Sc$_8$Te$_7$ in I4/mmm / r2SCAN+rVV10 / formation energy -1.15 eV per atom